First-principles data

When CuInSSe (space group Pmm2) (-1.5% uniaxial strain along [100]) is calculated with DFT (PBEsol) (remark: without LO-TO splitting), the highest zone-center phonon is 287 cm⁻¹.
When rhombohedral Ga5InP2As4 (space group R3) is calculated with HSE06@PBE, the computed band gap is 1.20 eV.